DFT results

cubic BAs, Si interstitial defect by G₀W₀@r2SCAN + r2SCAN relaxation energies (remark: a lower state may be missing; not converged with the cell's size; not checked against measurements) -> (0/2+) transition level above the valence band 1.06 eV, (-/0) acceptor level above the valence band 1.57 eV
a free-standing (101) film of 8 cation layers cut from polar orthorhombic (Pca21) HfO2, polar axis c, with 2 × (O replaced by 2 F) on each face per 36 Å² cell by PBEsol on r2SCAN+rVV10 geometries (remark: not checked against measurements) -> relative energy of the parent bulk polymorph, referenced to bulk monoclinic P21/c 60.0 meV per cation
near-interface As dangling bond back-bonded to one Al, one Ga and one In in Al2O3/As-terminated In0.5Ga0.5As(001), 1.0 Å into the In0.5Ga0.5As from interface 2, the lower As-terminated (001) face of In0.5Ga0.5As against Al2O3, total charge 0, reaction: As-H → bare As + H in a nearby bond by HSE06 + transition-state theory with a kT/h prefactor (remark: one path at one site in one model; the bonds that change differ from those named; an end point may not be fully relaxed; more than one step, with one saddle converged; not checked against measurements) -> log₁₀ of the forward reaction rate (s⁻¹) including zero-point energy at 125 °C -1.9, log₁₀ of the forward reaction rate (s⁻¹) including zero-point energy at 400 °C 4.4
F on O's site in amorphous InGaZnO4, at an O site originally bonded to Ga at 1.92 Å, Zn at 1.94 Å, Zn at 1.99 Å, Zn at 2.06 Å by HISS (remark: a learned potential made the glass; not checked against measurements; one site in one model) -> reaction energy for filling the oxygen vacancy with ½F2 (charge state 0 → +1, Fermi level at the CBM, negative if favorable) -4.41 eV, reaction energy for filling the oxygen vacancy with ½F2 (charge state +2 → +1, Fermi level at the CBM, negative if favorable) -5.56 eV
2×2 adatom structure of clean Si(111), reaction SiH3CH3(g) → SiH2CH3* + H* (dissociative adsorption; SiH2CH3 goes to the Si rest atom and H to the Si adatom) at an adatom and the nearest rest atom (bare Si and bare Si), 1.54 nm² simulation cell by transition-state theory on r2SCAN+rVV10 (remark: this method missed its lab check on barriers) -> decadic logarithm of the rate per available site in 1/s, from the gas phase over the barrier, at 1 Torr and 400 °C -1.2, decadic logarithm of the rate per available site in 1/s, from the gas phase over the barrier, at 1 Torr and 600 °C -0.3, decadic logarithm of the rate per available site in 1/s, from the gas phase over the barrier, at 1 Torr and 800 °C 0.2, decadic logarithm of the rate per available site in 1/s, from the gas phase over the barrier, at 1 Torr and 1000 °C 0.7, log₁₀ of the first-order rate constant for reaction from the adsorbed state, in s⁻¹, at 400 °C 6.4, log₁₀ of the first-order rate constant for reaction from the adsorbed state, in s⁻¹, at 600 °C 7.6
amorphous GaZnO_x (Ga/Zn = 1/1), Zn atom (bonded to 5 O; to 4 O without the defect; 2.44 Å from the defect) at interstitial H (charge -1; as a hydroxyl; nearest metals Ga at 2.4 Å, Zn at 2.4 Å, Ga at 2.7 Å, Ga at 2.8 Å and Ga at 2.8 Å) by r²SCAN (remark: not checked against measurements; a learned potential made the glass; metals trap two of the electrons, and in HSE06 such forms are almost never as stable as charge +1; includes a lasting rearrangement of the glass; without the cell's charged background, about 0.2 eV higher per unit of positive charge; with the core hole its sign may differ) -> initial-state ΔBE(Zn 1s) vs. the Zn mean in the defect-free film 0.14 eV, initial-state Zn 1s core-level binding energy shift relative to the same atom in the defect-free structure -0.24 eV
GeCl4/β-Si3N4(0001) adsorption system with site densities of 6.0 per nm² for NH2 and 6.0 per nm² for NH, non-dissociative adsorption, θ = 0.67 nm⁻² by r2SCAN+rVV10 (remark: a bond of the surface opens) -> deformation energy of the surface 2.40 eV, molecular deformation energy on adsorption 2.56 eV, E_int between the deformed adsorbate and surface -5.56 eV, ΔEc,nl on adsorption (nonlocal dispersion term) -0.45 eV, adsorption-induced change in zero-point energy 0.02 eV, highest harmonic ν̃ of the adsorbate 436 cm-1
zinc-blende GaAs [#216], Ru-on-Ga substitution, defect charge +1, concentration 1e20 cm⁻³, carrier-phonon scattering not included by HSE06 (partly with r2SCAN force constants) + T-matrix and Boltzmann transport (remark: the same calculation in r2SCAN missed its lab check on dopants that give free carriers; the defect's scattering is probably a little low; from a small supercell, whose images affect the defect strongly) -> κL (300 K, defect IFC perturbation only) 39.2 W/(m K)
Si(OH)3-OSiH3 cluster model of SiO2 at the first transition state of silicon–oxygen bond scission by OH⁻ in water, 4 further explicit waters, etchant at 1 mol/L, associative path; at this point: Si-O forms and H transfer by ωB97M-V/SMD//B3LYP-D4 -> Si-O WBO (bond to leaving group) 0.65, IAO partial charge of the central Si 1.89 e, leaving-oxygen IAO charge -1.03 e, forming-bond Si–O Wiberg index 0.22
w-Al0.67Sc0.33N(0001) capacitor (Mo(110) electrodes, shorted, V = 0), 8 cation planes thick, ordered alloy with zigzag chains of the rarer cation, bcc Mo strained to fit the film, abrupt single-domain model, planes counted from the interface that the polarization points away from by r2SCAN+rVV10 (remark: not checked against measurements) -> local density of states at the Fermi energy in cation plane 7 0.012 per eV per cation, local density of states at the Fermi energy in cation plane 8 0.056 per eV per cation
antipolar orthorhombic (Pbca) Hf0.5Zr0.5O2 with Ga on 6.25% of the cation sites and compensating vacancies on 1.56% of the O sites, clamped to the polar phase's (111) plane at +2% biaxial strain, in its own lowest orientation, one quasi-random Hf15Zr15Ga2O63 cell by LDA (remark: not checked against measurements) -> pseudocubic lattice parameter, shortest axis 5.003 Å, pseudocubic lattice parameter bpc, with apc ≤ bpc ≤ cpc 5.054 Å, longest edge of the pseudocubic cell 5.212 Å
NiSi [#62], antisite Ni on the Si sublattice by RPBE + dilute-defect thermodynamics (remark: not checked against measurements) -> effective formation energy at 300 °C in the stoichiometric crystal 1.56 eV, Arrhenius formation energy at 300 °C in Ni-rich material (0.2 at.% excess Ni) -0.01 eV, Arrhenius formation energy at 300 °C in Si-rich material (0.2 at.% excess Si) 3.77 eV